Computed values

monoclinic hafnia, complex formed by a Nb-on-Hf substitution and the N interstitial, charge -1, spin 1/2, about C1 symmetry, nucleus: Nb with 7 O at 2.00 to 2.33 Å and 1 N at 2.10 Å, part of the defect and with the most spin by PBEsol on HSE06 geometries (remark: transition-metal guests' couplings missed their lab check; this charge is never the stable one; the orbital term is left out, and may be large) -> dipolar ⁹³Nb hyperfine coupling T (A∥ = A_iso + 2T) -82.6 MHz